With DD-PBE0, we obtain for Ge self-diffusion in bulk diamond-cubic Ge (charge 0) (remark: not checked against measurements) a migration barrier of the Ge vacancy of 0.18 eV and a migration barrier of the Ge self-interstitial of 0.72 eV.